First-principles data

Q: What does r²SCAN+D3(BJ) give for PdO2 (P63mc) (+1.5% biaxial strain in the (0001) plane)?
A: The strain along the (0001) plane normal is -1.970 %.

Q: What does HSE06 hybrid DFT give for PdAuNiSn (P3m1, No. 156)?
A: The enthalpy of formation is -0.09 eV/atom.